First-principles data

With DFT-PBE, we obtain for CsSnClIBr (space group P4/mmm) (+1.2% uniaxial strain along [100]) a mean electron mass of 0.12 m_e.
Calculations on ordered KCl<sub>0.5</sub>Br<sub>0.5</sub> (space group P4/mmm, #123) (under 4.5 GPa) with SCAN yield a mean electron mass of 0.39 m_e.
With DFT-PBE, we obtain for ordered Sr<sub>0.5</sub>Ca<sub>0.5</sub>CO<sub>3</sub> (space group Pmc2<sub>1</sub>, #26) a mean electron mass of 1.11 m_e.
With PBEsol+D3(BJ), we obtain for AlAsO<sub>3</sub> (space group R3m, #160) a mean electron mass of 0.66 m_e.
With DFT-r2SCAN, we obtain for ordered Ba<sub>0.5</sub>Sr<sub>0.5</sub>Hf<sub>0.5</sub>Ti<sub>0.5</sub>O<sub>3</sub> (space group F-43m, #216) a mean electron mass of 0.69 m_e.
Calculations on a 2D sheet of PdPtS<sub>4</sub> (biaxial strain ε<sub>∥</sub> = -3%) with DFT-PBEsol yield a mean electron mass of 0.49 m_e.
Calculations on ordered Sn<sub>0.25</sub>Si<sub>0.75</sub>O<sub>2</sub> (space group P3m1, #156) with r²SCAN+rVV10 yield a mean electron mass of 0.77 m_e.
With DFT-PBEsol, we obtain for Al<sub>3</sub>As<sub>2</sub>P (space group I-4m2, #119) (remark: doubtful) a mean electron mass of 0.32 m_e.
With DFT (LDA), we obtain for S<sub>2</sub>W (space group P6<sub>3</sub>/mmc, #194) (under uniaxial strain of +1.5% in the [1-100] direction, other dimensions fixed) (remark: doubtful) a mean electron mass of 0.52 m_e.
With DFT-PBEsol, we obtain for geikielite (MgO<sub>3</sub>Ti) (space group R-3, #148) (under 2.5 GPa) (remark: doubtful) a mean electron mass of 3.62 m_e.
Calculations on ordered AlP<sub>0.5</sub>As<sub>0.25</sub>Sb<sub>0.25</sub> (space group Cm, #8) (uniaxially strained by +3% along [010]) with DFT (LDA) yield a mean electron mass of 0.36 m_e.
Calculations on Br<sub>2</sub>HLiMg (space group P2/m, #10) with PBE+U yield a mean electron mass of 0.53 m_e.
With DFT-PBE, we obtain for Pb5HgSTe5 (space group Cm) a mean electron mass of 0.32 m_e.
With rev-vdW-DF2, we obtain for PbSnS2 (space group R3m) a mean electron mass of 0.39 m_e.
With DFT-PBEsol, we obtain for ordered RbTa<sub>0.5</sub>Nb<sub>0.5</sub>O<sub>3</sub> (space group Pmm2, #25) a mean electron mass of 0.49 m_e.
With revPBE, we obtain for Al<sub>2</sub>GaN<sub>4</sub>Y (space group P-42m, #111) (+5.4% shear, axes [110] and [001]) a mean electron mass of 0.24 m_e.
Calculations on MgO<sub>3</sub>Zn<sub>2</sub> (space group Cmc2<sub>1</sub>, #36) (+1.5% shear, axes [010] and [100]) with DFT (LDA) yield a mean electron mass of 0.25 m_e.
Calculations on Ca<sub>2</sub>LaNaO<sub>12</sub>Ti<sub>4</sub> (space group P-42m, #111) with rev-vdW-DF2 yield a mean electron mass of 0.67 m_e.
With DFT-PBEsol, we obtain for BrCl<sub>2</sub>Cs<sub>3</sub> (space group Immm, #71) (uniaxially strained by -2.4% along [100]) a mean electron mass of 0.39 m_e.
Calculations on Ti2PtNiSn2 (space group R3m) with DFT-PBE yield a mean electron mass of 1.48 m_e.
Calculations on Cl<sub>3</sub>CsTl (space group Fm-3m, #225) (uniaxially strained by +2% along [110]) with rSCAN yield a mean electron mass of 0.30 m_e.
With PBEsol+D3(BJ), we obtain for CdO<sub>3</sub>SnZn (space group P4mm, #99) (remark: doubtful: the gap is so narrow that the bands may be inverted) a mean electron mass of 0.33 m_e.
With r²SCAN+D3(BJ), we obtain for Al4As3Sb (space group Cm) (remark: doubtful) a mean electron mass of 0.33 m_e.
Calculations on Br<sub>3</sub>Cl<sub>3</sub>Rb<sub>2</sub>Te (space group R3m, #160) with DFT-PBEsol (remark: doubtful) yield a mean electron mass of 0.45 m_e.
With DFT-r2SCAN, we obtain for InAlN2 (space group P3m1) a mean electron mass of 0.17 m_e.
With DFT-PBEsol, we obtain for ordered LiTa<sub>0.5</sub>Nb<sub>0.5</sub>O<sub>3</sub> (space group R3, #146) (-1% biaxial strain parallel to (0001)) (remark: doubtful) a mean electron mass of 1.23 m_e.
With vdW-DF-cx, we obtain for ordered Ba<sub>0.5</sub>Sr<sub>0.5</sub>TiO<sub>3</sub> (space group Pm, #6) (-1.6% biaxial strain parallel to (100)) a mean electron mass of 0.57 m_e.
With RPBE, we obtain for ordered Rb<sub>0.5</sub>Li<sub>0.5</sub>SrCl<sub>3</sub> (space group P4/mmm, #123) (under 3 GPa) a mean electron mass of 0.61 m_e.
Calculations on orthorhombic Se<sub>2</sub>Si (space group Ibam, #72) (+1.5% biaxial strain parallel to (100)) with rev-vdW-DF2 yield a mean electron mass of 0.61 m_e.
Calculations on tetragonal LaNbO<sub>4</sub> (+0.75% biaxial strain parallel to (001)) with DFT-PBE (remark: doubtful) yield a mean electron mass of 3.38 m_e.
Calculations on O<sub>9</sub>Ta<sub>2</sub>Zn<sub>4</sub> (space group P-3c1, #165) (-1.5% biaxial strain parallel to (0001)) with DFT (LDA) yield a mean electron mass of 0.57 m_e.
Calculations on a 2D sheet of CdI<sub>2</sub> with PW91 yield a mean electron mass of 0.50 m_e.